When a gallium substitutional in C (Fd-3m, No. 227) (charge 0, spin 1/2, about C3v symmetry, nucleus: C with 4 C at 1.53 to 1.55 Å, 2.34 Å from the atom with the most spin, mean of 3 alike) is calculated with r2SCAN on HSE06 geometries (remark: in a test radical the isotropic part was over 25% off the all-electron value), the isotropic HFCC for ¹³C is 20.7 MHz and the dipolar ¹³C hyperfine coupling constant T (A∥ = a<sub>iso</sub> + 2T) is 5.61 MHz.